Simulation summary

## CsYMnBr6(11-20) slab (P312, no. 149), t_film = 14.0 Å
HSE06 results
mean nearest-neighbour (NN) spacing: 2.768 Å
film thickness measured between the outermost atomic centers: 14.21 Å
separation of the closest pair of atoms: 2.433 Å

## Ir2AgZn9 (P4/mmm, no. 123), substitutional Al impurity at the Zn site (site 1 of 4), 1 in every 36 substituted
r2SCAN+rVV10 results
DOS near E_F (about ±0.4 eV): 0.275 states/eV per atom

## InGa2Al2Sb5(010) slab (Cm, no. 8), t_film = 4.4 Å
PBEsol results
CBM depth below vacuum: 3.80 eV

## MoN (P3m1, no. 156), substitutional Pb impurity at the Mo site, 1 in every 18 substituted
HSE06 results
substitutional energy: 4.79 eV

## Ca10PbSb5 (Amm2, no. 38), pair arrangement: intermediate
r²SCAN results
lattice parameter a: 13.95 Å
unit-cell edge length b: 15.81 Å
lattice parameter c: 9.118 Å
shortest Pb···Pb pair distance d_min: 4.988 Å

## Ag6InAl(11-20) slab (R-3, no. 148), t_film = 11.5 Å
HSEsol results
calculated energy band gap: 0.00 eV

## FeAl5 (P21/m, no. 11)
revTPSS results
DOS near E_F (about ±0.4 eV): 0.365 states/eV per atom

## CaScZnGa(110) slab (F-43m, no. 216), t_film = 4.9 Å
PBEsol results
calculated energy band gap: 0.00 eV

## LaCoC(010) slab (P21/c, no. 14), t_film = 12.5 Å
HSE12s+SOC results
DOS near E_F (about ±0.2 eV): 0.203 states/eV per atom

## Ba2CN2Br2 (C2/m, no. 12), substitutional Te impurity at the Br site, 1 in every 8 substituted
HSE06 results
lattice parameter a: 10.33 Å
unit-cell edge length b: 4.693 Å
lattice parameter c: 7.932 Å
average distance from the dopant site to its 14 nearest neighbors: 3.800 Å
ΔV_atom/V_atom: 1.585 %

## La3Pd (Cmcm, no. 63)
vdW-DF2 results
DOS near E_F (about ±0.4 eV): 1.401 states/eV per atom

## Mo2STe3 (Pmn21, no. 31), two-dimensional structure, 1L
GLLB-SC results
calculated minimum direct energy gap: 1.613 eV

## FeCo2Ni5 (Cmmm, no. 65)
HSE06 results
heat of formation: -0.16 eV per atom

## Mn2Ga2Sn(0001) slab (P-3m1, no. 164), t_film = 5.0 Å
optPBE-vdW results
DOS near E_F (about ±0.2 eV): 0.785 states/eV per atom
spin polarisation of the electronic states near the Fermi level: -65.10 %
maximum local spin moment: 3.530 Bohr magnetons

## ScZrTiAl (P4/nmm, no. 129)
MS1 results
remark: doubtful: it includes the strain energy of another functional's geometry
heat of formation: -0.22 eV per atom

## AgSb2Te4 (R-3m, no. 166), two-dimensional structure, 2-layer stack
r2SCAN+D3(BJ) results
cleavage energy: 0.39 J/m²

## Ge6S3SeTe2 (Pm, no. 6), neutral vacant Te site (site 2 of 2), 24-atom supercell, elemental reference states
PBEsol results
defect formation energy: 1.87 eV

## Ti2NiAu (P4mm, no. 99)
r²SCAN results
heat of formation: -0.38 eV per atom

## Si2C(110) slab (I41/amd, no. 141), t_film = 6.9 Å
HSE06 results
workfunction: 5.11 eV

## Rb2AuBi (Cmcm, no. 63), substitutional K impurity at the Rb site, 1 in every 16 substituted
PBEsol results
calculated largest E_g near the Fermi energy: 0.862 eV
calculated energy gap between occupied and unoccupied states: 0.862 eV

## InCu3O2 (Cmce, no. 64)
vdW-DF-cx results
remark: doubtful: it includes the strain energy of another functional's geometry
heat of formation: -0.42 eV per atom

## IrRh4 (R-3m), (10-11) surface, 6.9 Å film
HSE06 results
DOS near E_F (about ±0.2 eV): 0.938 states/eV per atom

## HfNb3Mo2N6 (P3m1, no. 156)
PBEsol results
heat of formation: -1.04 eV per atom

## SrHfO3 (Pnma, no. 62), substitutional Ca impurity at the Hf site, 1 in every 8 substituted
r2SCAN+rVV10 results
substitutional energy: 8.33 eV